Q: What does r²SCAN give for a Si dangling bond (backed by two Si and one Ge, a model of the Pb1 centre) near the interface of SiO2 on strained Si0.5Ge0.5(001), lattice-matched in-plane to Si (1.0 Å into the Si0.5Ge0.5 from interface 1, total charge -1, reaction: Si-H → H in one of that atom's back bonds) (remark: one path at one site in one model; the bonds that change differ from those named; only H's modes are counted, with one too many at the saddle; the same calculation in HSE06 missed its lab check)?
A: The zero-point energy contribution to the forward reaction barrier for hydrogen (¹H) is -0.016 eV, the ZPE correction to the forward barrier (D) is -0.011 eV, the zero-point correction to the reverse barrier with hydrogen is -0.036 eV, the zero-point contribution to the barrier of the back reaction with deuterium is -0.025 eV, the zero-point energy contribution to ΔE of reaction, with hydrogen is 0.020 eV and the ΔZPE of reaction for D is 0.014 eV.

Q: What does r²SCAN give for a regular Al-O bond near the interface of Al2O3 on In-terminated InP(001) (1.3 Å into the amorphous Al2O3 from interface 1, the upper cation-terminated (001) face of InP against Al2O3, total charge 0, reaction: Al-O + H2 → Al-H + H-O) (remark: one path at one site in one model; only H's modes are counted, with one too many at the saddle; not checked against measurements)?
A: The zero-point energy contribution to the forward reaction barrier for hydrogen (¹H) is 0.076 eV, the ZPE correction to the forward barrier (D) is 0.054 eV, the zero-point correction to the reverse barrier with hydrogen is -0.025 eV, the zero-point contribution to the barrier of the back reaction with deuterium is -0.018 eV, the zero-point energy contribution to ΔE of reaction, with hydrogen is 0.101 eV and the ΔZPE of reaction for D is 0.072 eV.